Crystal	System	Theory	Remark	Fermi-referenced Rh 3d5/2 XPS binding energy calibrated to a single measured peak [eV]	Rh 3d5/2 CLS relative to the substrate component [eV]
clean Rh(111) surface	surface Rh atom (bonded to 9 Rh, and to Cl of the adsorbate; level with the adsorbate-free surface's top heavy atom; one of 10 alike) beside reacted GeCl4 (split into Ge (on Rh) and 4 × Cl (on Rh)), coverage 1.01 per nm²	PBEsol ΔSCF on r²SCAN+rVV10 geometries	its lab check passed, but had no case like this; other products may be lower	306.98	-0.24